PuSrTlBr6 (No. 163); r2SCAN+rVV10; local magnetic moment on Pu: 4.80 μ_B
C14H14B2CuN2O8S4 (P-1); r2SCAN+rVV10; local magnetic moment on Cu: 0.42 μ_B
VCoNiAl (F-43m); r2SCAN; local magnetic moment on V: 1.03 μ_B; local magnetic moment on Co: 1.33 μ_B; local magnetic moment on Ni: 0.67 μ_B
CrMg2BaH8 (No. 164); r2SCAN; local magnetic moment on Cr: 1.35 μ_B
Mn3PtO8 (R-3m); r2SCAN+U+rVV10; local magnetic moment on Mn: 2.75 μ_B
Pd4EuNa (No. 216); r2SCAN; local magnetic moment on Eu: 6.73 μ_B; local magnetic moment on Pd: -0.05 μ_B
CsUPuO6 (Imma); r2SCAN+U; local magnetic moment on Pu: 2.76 μ_B
NbNa2I6 (No. 148); r2SCAN+rVV10; local magnetic moment on Nb: 0.80 μ_B
Mn2Co3Al (Cmmm); r2SCAN; local magnetic moment on Mn: 2.95 μ_B; local magnetic moment on Al: -0.10 μ_B
RuCePO (No. 129); r2SCAN; local magnetic moment on Ce: 0.65 μ_B
MnNi15As4 (P4/mmm); r2SCAN; local magnetic moment on Mn: 3.62 μ_B
NiMnCaP2 (No. 119); r2SCAN; local magnetic moment on Ca: 0.03 μ_B; local magnetic moment on Mn: 3.16 μ_B; local magnetic moment on Ni: 0.12 μ_B; local magnetic moment on P: -0.07 μ_B